Simulation summary

- Gd2Zr2O7 pyrochlore (211) surface: the study of adsorption in HSE06+D4 (starting from r²SCAN's structures) ΔE_ads(CO) at the HSE06-D4 level -0.56 eV